Calculated properties

Formula  Space group  Case  Theory  Remark  Result
GaIn3Se3S  P3m1  point defect Sb_Se (site 2 of 3), under -1.5% of biaxial strain in the (0001) plane (on the ordered crystal's own axes), 16.7% Sb  LDA  doubtful  net magnetic moment of the simulation cell (spin only) 0.141 μB; largest on-site spin moment 0.047 μB
Cd6SSe4Te  P3m1  point defect V_Cd (q = 0) (site 3 of 6), 36-atom cell  revPBE+D3(BJ)  doubtful  net magnetic moment of the simulation cell (spin only) 0.214 μB; largest on-site spin moment 0.039 μB
cubic strontium titanium oxide  Pm-3m  point defect La_Sr, 25% La  PBE  doubtful  net magnetic moment of the simulation cell (spin only) 0.488 μB; largest on-site spin moment 0.109 μB
Cs2AgInCl6 double perovskite  Fm-3m  Se substituting for Cl, 8.33% Se  SCAN  -  net magnetic moment of the simulation cell (spin only) 1 μB; largest on-site spin moment 0.367 μB
actinium trichloride  P63/m  point defect Sr_Ac, 25% Sr  PBEsol  doubtful  net magnetic moment of the simulation cell (spin only) 0.452 μB; largest on-site spin moment 0.048 μB
ZnMgCd2S3Te  Pm  point defect V_Cd (q = 0) (next to 3 S and 1 Te), 32-atom cell  r²SCAN  doubtful: the moment doesn't fit the electron count, so bands are partly filled on this k-mesh  net magnetic moment of the simulation cell (spin only) 1.616 μB; largest on-site spin moment 0.363 μB
aluminium nitride  -  point defect Ge_Al, under +2.4% of biaxial strain in the (0001) plane, 1 in 36  r²SCAN  doubtful  net magnetic moment of the simulation cell (spin only) 1 μB
Li3Cl2Br  C2/m  point defect S_Br, 1 in 5  optB88-vdW  -  net magnetic moment of the simulation cell (spin only) 1 μB; largest on-site spin moment 0.691 μB
rutile hafnium dioxide  -  point defect N_O, 1 in 16  PBE  -  net magnetic moment of the simulation cell (spin only) 1 μB; largest on-site spin moment 0.601 μB
NbW2VS8  Pmm2  point defect As_S (next to 2 Nb and 1 W), 12.5% As  revTPSS  -  net magnetic moment of the simulation cell (spin only) 0.013 μB
Ba2ZrSnO6  I4/m  neutral Cu interstitial, 30-atom cell  PBE  doubtful  net magnetic moment of the simulation cell (spin only) 0.114 μB; largest on-site spin moment 0.029 μB
Ba2ZrTiO6  Pmm2  In substituting for Ti, 1 in 4  r²SCAN  -  net magnetic moment of the simulation cell (spin only) 1 μB; largest on-site spin moment 0.127 μB
NaH6TeO6F  R3  point defect H_i (q = 0), 30-atom cell  PBE  doubtful  net magnetic moment of the simulation cell (spin only) 1 μB; largest on-site spin moment 0.204 μB
BP  Imm2  neutral B vacancy, under -1.2% of biaxial strain in the (110) plane, 32-atom cell  PBEsol  doubtful: the moment doesn't fit the electron count, so bands are partly filled on this k-mesh  net magnetic moment of the simulation cell (spin only) 1.519 μB; largest on-site spin moment 0.130 μB
spinel nickel orthogermanate  -  point defect H_i (q = 0), 28-atom cell  r²SCAN+rVV10  -  net magnetic moment of the simulation cell (spin only) 15.04 μB; largest on-site spin moment 1.620 μB
sillimanite (Al2SiO5)  Pnma  point defect V_Al (q = 0) (4-fold site), 32-atom cell  PBE  -  net magnetic moment of the simulation cell (spin only) 3 μB; largest on-site spin moment 0.609 μB
Ge2Si3O10  C2  point defect In_Ge, 1 in 4  PBEsol  -  net magnetic moment of the simulation cell (spin only) 1 μB; largest on-site spin moment 0.122 μB
Ga3PAs2  P3m1  point defect V_As (q = 0) (site 2 of 2), 24-atom cell  PBE  doubtful: the moment doesn't fit the electron count, so bands are partly filled on this k-mesh  net magnetic moment of the simulation cell (spin only) 0.556 μB; largest on-site spin moment 0.037 μB
CsNC  Amm2  neutral N vacancy, 36-atom cell  PBEsol  -  net magnetic moment of the simulation cell (spin only) 3 μB
GaAl3N4  Pmn21  neutral Al vacancy (site 2 of 3), 32-atom cell  PBEsol  -  net magnetic moment of the simulation cell (spin only) 0.998 μB; largest on-site spin moment 0.318 μB
LuYCl6  P-6  point defect V_Cl (q = 0) (next to 8 Cl, 2 Lu and 1 Y), 24-atom cell  PBE  -  net magnetic moment of the simulation cell (spin only) 1 μB; largest on-site spin moment 0.350 μB
NbTaY2O8  C2  point defect V_Y (q = 0) (site 1 of 2), 24-atom cell  HSE06  -  net magnetic moment of the simulation cell (spin only) 1 μB; largest on-site spin moment 0.639 μB
ZrHfSSe3  P3m1  point defect As_Se (site 1 of 3), 1 in 12  PBE+D3(BJ)  doubtful  net magnetic moment of the simulation cell (spin only) 0.310 μB; largest on-site spin moment 0.045 μB
K3TaNb2O9  P4mm  neutral Nb vacancy (site 1 of 2), 30-atom cell  AM05  doubtful: the moment doesn't fit the electron count, so bands are partly filled on this k-mesh  net magnetic moment of the simulation cell (spin only) 4.875 μB; largest on-site spin moment 0.716 μB
SnSi7  P-43m  point defect V_Sn (q = 0), 32-atom cell  r²SCANh  doubtful  net magnetic moment of the simulation cell (spin only) 0.500 μB; largest on-site spin moment 0.041 μB
TiSi2O6  C2  point defect P_O (site 3 of 3), 16.7% P  RPBE  -  net magnetic moment of the simulation cell (spin only) 1 μB; largest on-site spin moment 0.302 μB
tetragonal scheelite KO4I  -  point defect S_I, 1 in 4  r²SCAN  -  net magnetic moment of the simulation cell (spin only) 1 μB; largest on-site spin moment 0.225 μB
Y2MgTe4  P-6m2  point defect V_Y (q = 0), 28-atom cell  PBEsol  doubtful: the moment doesn't fit the electron count, so bands are partly filled on this k-mesh  net magnetic moment of the simulation cell (spin only) 1.255 μB; largest on-site spin moment 0.568 μB
CuBa2O2Cl  R-3m  point defect V_Cl (q = 0), 24-atom cell  PBEsol  -  net magnetic moment of the simulation cell (spin only) 1 μB; largest on-site spin moment 0.012 μB
MoWS4  P-6m2  Sb substituting for Mo, 1 in 4  WC  doubtful  net magnetic moment of the simulation cell (spin only) 0.176 μB; largest on-site spin moment 0.034 μB
MnMgS2  Pm  point defect Cu_i (q = 0), 32-atom cell  PBE  doubtful  net magnetic moment of the simulation cell (spin only) 0.139 μB; largest on-site spin moment 4.132 μB
tetragonal tungstic oxide  P4/ncc  point defect V_O (q = 0) (next to 2 W), 32-atom cell  r²SCAN+rVV10  doubtful  net magnetic moment of the simulation cell (spin only) 0.444 μB; largest on-site spin moment 0.040 μB